Simulation summary

compound & symmetry & theory & remark & top optical phonon [cm⁻¹] \\
\hline
CsMoSeO6 & P312 & MACE-MPA-0 (machine-learned potential) & without LO-TO splitting & 625 \\